First-principles data

At the r2SCAN+U level, Rb₇Cu₆O₁₃ in Cmcm, no. 63 shows an average volume per atom of 20.0 A^3/atom.
At the G0W0 with spin-orbit coupling level, In₂TeSe₂ in I4₁md, no. 109 shows a calculated VBM–CBM gap of 2.49 eV.